First-principles data

We ran RPBE + dilute-defect thermodynamics with r2SCAN vibrations on V(Si) in Mo₃Si (molybdenum silicide) (Pm3̄n) (remark: the same calculation in r2SCAN missed its lab check on diffusion in compounds) and found that its log10 of the equilibrium defect site fraction (per lattice site) at 400 °C, on-stoichiometry is -20.5, its base-10 logarithm of the equilibrium number of defects per lattice site at 400 °C in off-stoichiometric material with 0.2 at.% excess molybdenum is -14.3 and its base-10 logarithm of the equilibrium number of defects per lattice site at 400 °C in off-stoichiometric material with 0.2 at.% excess silicon is -26.8.
When Si on W's site in W5Si3 (I4/mcm) (site of multiplicity 4 and symmetry -42m) is calculated with PBEsol + dilute-defect thermodynamics with r2SCAN vibrations (remark: not checked against measurements), the log10 of the equilibrium defect site fraction (per lattice site) at 400 °C, on-stoichiometry is -8.7, the base-10 logarithm of the equilibrium number of defects per lattice site at 400 °C in off-stoichiometric material with 0.2 at.% excess silicon is -2.8 and the base-10 logarithm of the equilibrium number of defects per lattice site at 400 °C in off-stoichiometric material with 0.2 at.% excess tungsten is -11.7.
When V(Si) in TaSi₂ (tantalum silicide) (P6₂22) is calculated with PBEsol + dilute-defect thermodynamics with r2SCAN vibrations (remark: the same calculation in r2SCAN missed its lab check on diffusion in compounds), the log10 of the equilibrium defect site fraction (per lattice site) at 400 °C, on-stoichiometry is -15.2, the base-10 logarithm of the equilibrium number of defects per lattice site at 400 °C in off-stoichiometric material with 0.2 at.% excess silicon is -21.6 and the base-10 logarithm of the equilibrium number of defects per lattice site at 400 °C in off-stoichiometric material with 0.2 at.% excess tantalum is -8.7.
We ran PBEsol + dilute-defect thermodynamics with r2SCAN vibrations on V(Al) in Al₆Re intermetallic (Cmcm) (Wyckoff multiplicity 8, site symmetry ..m) (remark: the same calculation in r2SCAN missed its lab check on diffusion in compounds) and found that its log10 of the equilibrium defect site fraction (per lattice site) at 400 °C, on-stoichiometry is -17.5, its base-10 logarithm of the equilibrium number of defects per lattice site at 400 °C in off-stoichiometric material with 0.2 at.% excess aluminum is -18.6 and its base-10 logarithm of the equilibrium number of defects per lattice site at 400 °C in off-stoichiometric material with 0.2 at.% excess rhenium is -16.2.